DFT results

HfNb6C2N5 in Imm2, at 12 GPa by r²SCAN -> D(E) averaged from about 0.4 eV below to about 0.4 eV above E_F 0.388 states/eV per atom
HfZrIr2Co2Pb2 in P-4m2 by PBEsol -> average volume per atom 16.7 Å³/atom